CdZnSSe (P63mc, no. 186), at the lattice parameters of MgZnSSe by Hartree-Fock → median of the energy distribution of optical transitions 13.78 eV
GeSnSeTe (P63mc, no. 186) by HSE06 (remark: doubtful: it includes the strain energy of another functional's geometry) → formation enthalpy -0.1 eV/atom
Gd2CoAl4Ge2 (I4/mmm, no. 139) by PBEsol+DMFT → largest local d moment surviving at long times in the paramagnet 0.027 μ_B, max. d-shell μ_inst 1.297 μ_B, quasiparticle mass enhancement 1/Z 1.048
Co6Ge5Al (Cmmm) by r2SCAN+rVV10 (remark: doubtful: it includes the strain energy of another functional's geometry) → formation enthalpy -0.1 eV/atom
Mg2CuAs2O8 (P-1) by MS-B86bl → calculated E_gap 1.6 eV
Au7Ni2In2 (Immm, no. 71) by MACE-MPA-0 (machine-learned potential) → formation enthalpy 0.0 eV/atom
MnCo2Al (P4/mmm, no. 123) by r2SCAN → spin polarization ratio near the Fermi energy 35.99 %, largest single-site spin moment (m_max) 3.114 μ_B, energy relative to the ordered Fm-3m structure 28.89 meV per atom
Eu3Sn2Se2Te3 (C2/m, no. 12) by HSE06 → calculated E_gap 0.9 eV
ScSiNO2 (Imma, no. 74), at the lattice parameters of LuSiNO2 by PBE0 → calculated minimum direct energy gap 3.458 eV
Nb3Mn5Co3Al (P3m1, no. 156) by vdW-DF-cx → calculated E_gap 0.0 eV
Ru3Zn2Sn (P-3m1, no. 164) by PBEsol → volume 14 Å3/atom
ordered Ta0.2Nb0.8N (R-3m, no. 166) by LDA (remark: doubtful: it includes the strain energy of another functional's geometry) → formation enthalpy -1.4 eV/atom
Ta2RhTe6 (C2/m, no. 12) by rVV10 → mean distance d_avg of the 6 nearest atoms from the Rh site 2.692 Å
Co2In2SnSb (R3m, no. 160) by MACE-MPA-0 (machine-learned potential) → volume 20 Å3/atom
Nb2MoAl7Co (Cm) by r2SCAN → θ_D^el 521.9 K
LaFI2 (P63/mmc, no. 194) by PBEsol+D3(BJ) → lowest zone-centre optic mode frequency (negative when imaginary) 26.48 cm-1